gas-phase reaction Cu(acac)(PH3) → Cu(acac) + PH3, acac: acetylacetonato / a collision-limit estimate on ωB97M(2)//PBE0-D3(BJ) (remark: not checked against measurements) / upper bound on log10(k∞/s⁻¹) at 200 °C: 0.2 / upper bound on log10(k∞/s⁻¹) at 300 °C: 3.1 / upper bound on log10(k∞/s⁻¹) at 400 °C: 5.1